{"compound": "Sc3GeS2", "space_group": "P-3m1", "system": "point defect Ta_Sc (next to 6 S), x_Ta = 16.7%", "method": "PBEsol", "density of states within about 0.4 eV of the Fermi level [states/eV per atom]": 0.506}
{"compound": "Sc2C", "space_group": "P-3m1", "method": "TM", "density of states within about 0.4 eV of the Fermi level [states/eV per atom]": 0.792}
{"compound": "intermetallic CaMg5Ga2", "space_group": "C2/m", "method": "LDA", "density of states within about 0.4 eV of the Fermi level [states/eV per atom]": 0.359}
{"compound": "intermetallic AgCu8In3", "space_group": "Cm", "method": "LDA", "density of states within about 0.4 eV of the Fermi level [states/eV per atom]": 0.365}
{"compound": "calcium diantimonide", "space_group": "Fddd", "system": "point defect Bi_Sb (next to 4 Ca and 8 Sb), 1/16 substitution", "method": "PBEsol", "remark": "doubtful", "density of states within about 0.4 eV of the Fermi level [states/eV per atom]": 0.323}
{"compound": "intermetallic AgInSn2", "space_group": "P4/mmm", "system": "point defect Pb_Ag, 1/9 substitution", "method": "r2SCAN", "density of states within about 0.4 eV of the Fermi level [states/eV per atom]": 0.397}
{"compound": "intermetallic Ca2ZnGa4Al3", "space_group": "C222", "system": "point defect In_Ga (site 2 of 3), 1/12 substitution", "method": "r2SCAN", "density of states within about 0.4 eV of the Fermi level [states/eV per atom]": 0.208}
{"compound": "Ag2NiO2 (silver nickel oxide)", "space_group": "R-3m", "method": "WC", "density of states within about 0.4 eV of the Fermi level [states/eV per atom]": 0.470, "largest spin moment on one atom [μB]": 0.437}